First-principles data

## slab model of the tetragonal ZrO2 (112) surface (P42/nmc, free-standing, 8 cation layers), indexed on a 3.6 × 3.6 × 5.2 Å cell, with 1 × (O replaced by 2 F) on each face per 37 Å² cell
LDA on r2SCAN+rVV10 geometries results
remark: not checked against measurements
energy of the crystal that it was cut from relative to the bulk monoclinic (P21/c) phase: 54.7 meV per cation

## unsupported (112) thin film of I41/amd anatase TiO2 with a thickness of 6 metal-atom layers, with 1 × (O added as a peroxide) on each face per 29 Å² cell
r2SCAN on r2SCAN+rVV10 geometries results
remark: not checked against measurements; these methods wrongly put other TiO2 phases below rutile
energy relative to the bulk rutile (P42/mnm) phase and free O2 at 0 K: 324.5 meV per cation
energy of the crystal that it was cut from relative to the bulk rutile (P42/mnm) phase: -42.5 meV per cation